DFT results

Calculations on F on O's site next to F on O's site in rutile TiO2 (P42/mnm) (charge 0, spin 1, about C2 symmetry, nucleus: Ti with 6 O at 2.00 to 2.03 Å, with the most spin, mean of 2 alike) with DD-PBE0 on HSE06 geometries (remark: not checked against measurements) yield a quadrupole coupling eQVzz/h of ⁴⁷Ti of 26.3 MHz.

Calculations on a defect pair of C on the O site and Ti on the Hf site (C$_{O}$–Ti$_{Hf}$) in baddeleyite-type HfO$_{2}$ (charge +1, spin 1/2, on the O site with 3 Hf at a mean 2.08 Å, about C1 symmetry, nucleus: Ti with 1 C at 1.96 Å and 6 O at 1.99 to 2.23 Å, part of the defect, 1.96 Å from the atom with the most spin) with HSE06 (remark: not checked against measurements; this charge is never the stable one) yield a quadrupole coupling eQVzz/h of ⁴⁷Ti of -31.8 MHz and a field-gradient asymmetry η of 0.84.